Computed values

| crystal | space group | case | functional | remark | result |
|---|---|---|---|---|---|
| Ru₂Al₃ | I4/mmm, #139 | isolated [100] wire in vacuum, 1.34 nm in diameter,, periodic Al₁₉Ru₁₃ cell of 32 atoms, current parallel to the wire, at 300 K | PBEsol on rescaled r2SCAN geometries | not checked against measurements; its moments gain little, and may vanish with more k-points | ballistic Landauer conductance at μ − EF = -0.2 eV 12.3 G₀; ballistic Landauer conductance at μ − EF = -0.1 eV 13.1 G₀; ballistic Landauer conductance at μ − EF = +0.1 eV 11.4 G₀; ballistic Landauer conductance at μ − EF = +0.2 eV 12.8 G₀ |
| OsAl | Pm-3m, #221 | isolated [110] wire in vacuum, 0.57 nm in diameter,, periodic Al₄Os₄ cell of 8 atoms, current parallel to the wire, at 300 K | r2SCAN meta-GGA | not checked against measurements; partly reconstructed from the ideal cut | ballistic Landauer conductance at μ − EF = -0.2 eV 2.00 G₀; ballistic Landauer conductance at μ − EF = -0.1 eV 1.70 G₀; ballistic Landauer conductance at μ − EF = +0.1 eV 1.36 G₀; ballistic Landauer conductance at μ − EF = +0.2 eV 2.89 G₀ |
| Pd₂Si | P-62m, #189 | isolated [0001] wire in vacuum, 1.24 nm in diameter,, periodic Pd₂₀Si₁₀ cell of 30 atoms, current parallel to the wire, at 300 K | PBEsol + non-self-consistent spin-orbit coupling on rescaled r2SCAN geometries | not checked against measurements | conductance in the ballistic limit 4.52 G₀; specific ballistic conductance Gb/A 0.293 ×10¹⁵ S/m²; conductance per unit cross section relative to bulk in the ballistic limit 0.616; fraction of bulk conductivity at the same constant scattering time 0.361 |
| ZrSi2 | Cmcm | free-standing 0.93 nm diameter [001] nanowire, 15 atoms per repeat, as Zr5Si10, 300 K, current along the wire | r2SCAN meta-GGA | not checked against measurements; partly reconstructed from the ideal cut; magnetic here, unlike the bulk, perhaps spuriously; very sensitive to the Fermi level | conductance in the ballistic limit 1.62 G₀; specific ballistic conductance Gb/A 0.183 ×10¹⁵ S/m²; conductance per unit cross section relative to bulk in the ballistic limit 0.490; fraction of bulk conductivity at the same constant scattering time 0.358; percentage of ballistic conductance carried by majority-spin electrons 44 % |
| Pt₂Al₃ | P-3m1, #164 | isolated [2-1-10] wire in vacuum, 0.49 nm in diameter,, periodic Al₃Pt₂ cell of 5 atoms, current parallel to the wire, at 300 K | RPBE on rescaled r2SCAN geometries | not checked against measurements; partly reconstructed from the ideal cut | conductance in the ballistic limit 3.00 G₀; specific ballistic conductance Gb/A 1.20 ×10¹⁵ S/m²; conductance per unit cross section relative to bulk in the ballistic limit 2.53; fraction of bulk conductivity at the same constant scattering time 2.71 |
| NiAl | Pm-3m, #221 | isolated [100] wire in vacuum, 2.33 nm in diameter,, periodic Al₅₂Ni₅₂ cell of 104 atoms, current parallel to the wire, at 300 K | r2SCAN meta-GGA | not checked against measurements | conductance in the ballistic limit 42.2 G₀; specific ballistic conductance Gb/A 0.768 ×10¹⁵ S/m²; conductance per unit cross section relative to bulk in the ballistic limit 0.778; fraction of bulk conductivity at the same constant scattering time 0.457 |
| Ni₂Al₃ | P-3m1, #164 | isolated [0001] wire in vacuum, 1.06 nm in diameter,, periodic Al₁₉Ni₁₃ cell of 32 atoms, current parallel to the wire, at 300 K | RPBE on rescaled r2SCAN geometries | not checked against measurements | ballistic Landauer conductance at μ − EF = -0.2 eV 7.98 G₀; ballistic Landauer conductance at μ − EF = -0.1 eV 6.94 G₀; ballistic Landauer conductance at μ − EF = +0.1 eV 7.83 G₀; ballistic Landauer conductance at μ − EF = +0.2 eV 5.77 G₀ |
| NbSi₂ | P6₂22, #180 | isolated [2-1-10] wire in vacuum, 1.08 nm in diameter,, periodic Nb₁₀Si₂₀ cell of 30 atoms, current parallel to the wire, at 300 K | PBEsol on rescaled r2SCAN geometries | not checked against measurements; partly reconstructed from the ideal cut; functionals differ widely on its moments; its moments gain little, and may vanish with more k-points; very sensitive to the Fermi level | ballistic Landauer conductance at μ − EF = -0.2 eV 2.79 G₀; ballistic Landauer conductance at μ − EF = -0.1 eV 3.08 G₀; ballistic Landauer conductance at μ − EF = +0.1 eV 3.32 G₀; ballistic Landauer conductance at μ − EF = +0.2 eV 3.23 G₀ |
| W2N | I41/amd | free-standing 0.8 nm diameter [100] nanowire, 18 atoms per repeat, as W12N6, 300 K, current along the wire | r2SCAN meta-GGA | not checked against measurements; partly reconstructed from the ideal cut | conductance in the ballistic limit 4.38 G₀; specific ballistic conductance Gb/A 0.670 ×10¹⁵ S/m²; conductance per unit cross section relative to bulk in the ballistic limit 0.762; fraction of bulk conductivity at the same constant scattering time 0.461 |
| Co | P6₃/mmc, #194 | isolated [0001] wire in vacuum, 1.05 nm in diameter,, 33-atom repeat unit, axial transport at 300 K | DFT (PBEsol) | not checked against measurements; a lower magnetic state may have been missed | ballistic Landauer conductance at μ − EF = -0.2 eV 9.34 G₀ |
| TaC | Fm-3m, #225 | isolated [110] wire in vacuum, 0.6 nm in diameter,, periodic Ta₄C₄ cell of 8 atoms, current parallel to the wire, at 300 K | r2SCAN meta-GGA | not checked against measurements; magnetic here, unlike the bulk, perhaps spuriously | conductance in the ballistic limit 0.921 G₀; specific ballistic conductance Gb/A 0.253 ×10¹⁵ S/m²; conductance per unit cross section relative to bulk in the ballistic limit 0.235; fraction of bulk conductivity at the same constant scattering time 0.140; max(Gup, G_down)/G_total in the ballistic limit 50 % |
| Pd₂Al₃ | P-3m1, #164 | isolated [2-1-10] wire in vacuum, 0.58 nm in diameter,, periodic Al₄Pd₃ cell of 7 atoms, current parallel to the wire, at 300 K | PBEsol + non-self-consistent spin-orbit coupling on rescaled r2SCAN geometries | not checked against measurements | ballistic Landauer conductance at μ − EF = -0.2 eV 2.67 G₀; ballistic Landauer conductance at μ − EF = -0.1 eV 4.55 G₀; ballistic Landauer conductance at μ − EF = +0.1 eV 3.30 G₀; ballistic Landauer conductance at μ − EF = +0.2 eV 3.68 G₀ |